{"formula": "β-gallium oxide", "case": "substitutional Re impurity at the Ga site, charge +2, spin 1, on the Ga site with 6 O at a mean 2.00 Å, about C1 symmetry, nucleus: Ga with 6 O at 1.90 to 2.19 Å, 3.18 Å from the atom with the most spin", "xc": "HSE06", "remark": "the isotropic part lacks core polarization", "isotropic hf interaction constant a of ⁶⁹Ga [MHz]": 44.9, "axial hyperfine coupling constant b of ⁶⁹Ga (with A∥ = a + 2b) [MHz]": 1.65}
{"formula": "amorphous In-Ga oxide (In:Ga = 1:1)", "case": "O atom (bonded to 2 In and 2 Ga at 1.94 to 2.25 Å), defect-free, quenched sample 8", "xc": "r²SCAN", "remark": "such values missed their lab check; a learned potential made the glass; the sign means little, as η is near 1", "electric quadrupole coupling constant C_Q of the O-17 nucleus [MHz]": -2.49, "EFG asymmetry parameter η": 1}
{"formula": "amorphous SiO_x (x = 1.5) in a supercell of composition Si44O66", "case": "reaction Si-Si + H2 → Si-H + H-Si of one molecule with one Si-Si bond, at one 2.36 Å Si–Si bond chosen for both a low-energy transition state and a low-energy product, with the attacked Si bonded to 2 O and 2 Si and the leaving Si bonded to 2 O and 2 Si at 100°, 101° and 108° to the bond", "xc": "r2SCAN on r2SCAN+rVV10 geometries", "remark": "barely checked against measurements; the glass is a bond-switching model; other bonds change too; probably about 0.2 eV too low, to judge by coupled cluster on molecules; the highest of 2 saddles", "E_TS (vs. free gas + empty glass) [eV]": 1.85, "ΔE‡ relative to the molecule's lowest minimum beside the bond [eV]": 1.43}
{"formula": "HfCp2Cl2 adsorbed on bare Ru(0001)", "case": "undissociated, 0.99 molecules/nm²", "xc": "r2SCAN+rVV10", "remark": "partly dissociated, with a bond stretched by over 18%", "length of the shortest adsorbate-to-surface Hf-Ru bond [Å]": 2.58, "length of the shortest adsorbate-to-surface C-Ru bond [Å]": 2.16, "largest Δd(Hf-C) on adsorption [Å]": 2.510, "largest Δd(Hf-Cl) on adsorption [Å]": 0.170, "largest C-C bond length change, adsorbed minus free molecule [Å]": 0.097}
{"formula": "Pca2₁ Hf0.5Zr0.5O2 with Sc on 12.5% and Mo on 6.25% of the cation sites", "case": "no applied stress, Hf13Zr13Sc4Mo2O64 quasirandom supercell (one configuration), homogeneous reversal via polar-spacer layer interchange", "xc": "r²SCAN", "remark": "not checked against measurements; another path to the same state is lower", "ferroelectric switching energy barrier [meV per formula unit]": 36.5}
{"formula": "product complex for the gas-phase abstraction reaction TiI4 + GeH3 → TiI3 + GeH3I", "case": "doublet state", "xc": "PBE0-D3(BJ)//ωB97X-D3(BJ)", "remark": "not checked against measurements", "relative enthalpy at 298 K (vs. separated reactants) [kJ/mol]": -116.8}
{"formula": "baddeleyite-type hafnium oxide", "case": "substitutional P impurity at the Hf site, q = +1, P displaced from the lattice site after relaxation", "xc": "HSE06 (partly with r2SCAN force constants) + T-matrix", "remark": "not checked against measurements; the defect's scattering is probably a little low; a charged defect's resonance can depend on the cell's size; the host's anharmonic force constants fit less well than usual", "f_res,min from the phonon scattering phase shifts, sharp or broad resonance [THz]": 2.2}
{"formula": "exchange reaction In(C2H5)F2(g) + Zn(C2H5)2(g) → In(C2H5)2F(g) + Zn(C2H5)F(g)", "xc": "ωB97M-V//ωB97X-D3(BJ)", "remark": "not checked against measurements; the saddle lies below the separated products", "ΔH‡(298 K) relative to separated reactants on the singlet surface [kJ/mol]": -54.0}
{"formula": "the aqueous cleavage of the Sn-O bond of Sn(OH)F2-OSn(OH)3 (a cluster model of SnO2) by H2O2 (keeping its O-O bond)", "case": "3 further explicit waters, etchant at 1 mol/L, a path on which the metal first binds the new group", "xc": "r2SCAN-D4/SMD//B3LYP-D4", "remark": "this method missed its lab check; rough, as its top isn't a saddle; the metal has fewer neighbors than in many solids, so may react far more easily than its film; the metal may hold too few waters; ωB97M-V's barriers on metals are below measured ones; forms with a further bridge, which can be much lower, were left out", "effective activation Gibbs energy at 25 °C (maximum rise above the lowest preceding minimum, reactants and off-path minima included) [kJ/mol]": 62.2, "base-10 logarithm of the per-bond Eyring rate in s⁻¹ at 25 °C and an etchant concentration of 1 mol L⁻¹": 1.9}
{"formula": "amorphous multicomponent oxide with In, Ga and Zn cations in a mole ratio of 2:1:3", "case": "O atom (bonded to 1 In and 3 Zn; to 1 In and 2 Zn without the defect; 3.05 Å from the defect) at interstitial H (charge -1; as H on metal; nearest metals Zn at 1.5 Å, Zn at 1.8 Å, Zn at 1.9 Å, Zn at 2.9 Å and Zn at 3.4 Å)", "xc": "r²SCAN", "remark": "such values missed their lab check; a learned potential made the glass; usually not the lowest form at this charge; includes a lasting rearrangement of the glass", "electric quadrupole coupling constant C_Q of the O-17 nucleus [MHz]": 3.21, "EFG asymmetry parameter η": 0.66}
{"formula": "reaction H2* + F* → HF* + H* on Ru/Si-terminated CsCl-type RuSi(110) precovered with 15.4 F per nm²", "case": "cell cross-section 0.97 nm^2", "xc": "harmonic transition-state theory on r2SCAN+rVV10//rev-vdW-DF2", "remark": "the same calculation in rev-vdW-DF2 missed its lab check on clean surfaces' barriers; the surface itself rearranges; the layer rearranges into a lower form than its reference; an adsorbed state may be short-lived; the layer has a lower arrangement that the search missed; the search may have missed a lower arrangement of the layer; may include a further rebuilding of the surface; the layer is metastable", "base-10 logarithm of the per-site forward rate constant in s⁻¹ at 200 °C and unit coverages": 6.2, "base-10 logarithm of the per-site forward rate constant in s⁻¹ at 300 °C and unit coverages": 7.4, "base-10 logarithm of the per-site forward rate constant in s⁻¹ at 400 °C and unit coverages": 8.2, "300 °C reverse rate constant per site at unit coverages, log10(k/s⁻¹)": 1.3}
{"formula": "a-SiC:H (42 at.% H, Si40C44H60)", "case": "reaction Si-H + HBr → Si-Br + H2 of one molecule with one Si-H bond, at one 1.48 Å bond picked as typical, with the attacked Si bonded to 1 H, 1 C and 2 Si, and the leaving H to 1 Si, at the transition state", "xc": "r2SCAN+rVV10", "remark": "the glass is a bond-switching model; the highest of 2 saddles; a higher saddle may lie on the way", "imaginary vibrational frequency with the remaining glass atoms frozen [cm-1]": 56, "Si–H distance (attacked atom to leaving atom) [Å]": 2.78, "Si(attacked)–Br(molecule) distance [Å]": 3.13, "r(Br_mol···H_transferred) [Å]": 3.13, "H(leaving)–H(transferred) distance [Å]": 0.75}